Crystal; Symmetry; System; Functional; out-of-plane strain ε⊥ for the (0001) orientation [%]
cadmium mercury selenide (Cd₄HgSe₅); #156; (0001)-plane biaxial strain: -1.2%; r²SCAN; 1.095